First-principles data

| Compound | Space group | Method | V/N [Å³/atom] |
|---|---|---|---|
| SrMgTi2O6 | Fm-3m, cubic | PBEsol | 11 |